First-principles data

NdAuIn(10-10) surface (P-62m, #189), terminated by half a plane of NdAuIn, with In beneath | DFT (r2SCAN) | Δz of surface Nd (positive away from the slab center): -0.24 Å | Δz of surface In (positive away from the slab center): 0.26 Å | Δz of surface Au (positive away from the slab center): -0.29 Å
Nb4CoSi(001) surface (P4/mcc, #124), terminated by half a plane of CoSi, with 4 Nb beneath | DFT (r2SCAN) | Δz of surface Co (positive away from the slab center): -0.11 Å | Δz of surface Si (positive away from the slab center): -0.12 Å
SrSi6(110) surface (Cmcm, #63), terminated by 2 Si, with Sr beneath | DFT (r2SCAN) | Δz of surface Si (positive away from the slab center): -0.52 Å
magnesium sesquicarbide (Mg2C3) (C2/m, #12), (20-1) surface, C-terminated, with Mg, C and Mg beneath | DFT (r2SCAN) | Δz of surface C (positive away from the slab center): -0.02 Å